First-principles data

Crystal, Space group, Method, Longitudinal wave velocity of the polycrystalline aggregate [km/s], Polycrystalline shear wave velocity [km/s], ΘD (elastic) [K]
H4NF, P-43m, vdW-DF3-opt2, 6.976, 3.759, 695.1
Al5GaNP3As2, Pm, PET-MAD-S 1.6 (machine-learned potential), 6.741, 3.899, 480.6
Be2S3TeZn2, Cm, DFT (PBEsol), 5.478, 3.026, 378.4
AsB4Ga2In2P7, P1, MACE-MPA-0+D3(BJ) (machine-learned potential), 5.763, 2.974, 389.3